First-principles data

Q: What does HSE06 on r²SCAN geometries give for the nearest metal to an H on metal at an O vacancy holding one H (charge -1; with two electrons trapped on metals) in a-InGaZnO4 (cooling rate 3 K/ps) (remark: such values missed their lab check; a learned potential made the glass; most sites may ionize in a larger cell; some sites include a lasting rearrangement of the glass; most sites are probably less stable than at charge +1)?
A: The size of the quadrupole coupling C_Q of ⁷¹Ga (mean over 6 sites where that is Ga) is 22.6 MHz, the size of the quadrupole coupling C_Q of ⁷¹Ga (lowest of 6 sites where that is Ga) is 12.5 MHz, the size of the quadrupole coupling C_Q of ⁷¹Ga (highest of 6 sites where that is Ga) is 31.4 MHz and the scatter (1σ) of the size of the quadrupole coupling C_Q of ⁷¹Ga (over 6 sites where that is Ga) is 6.9 MHz.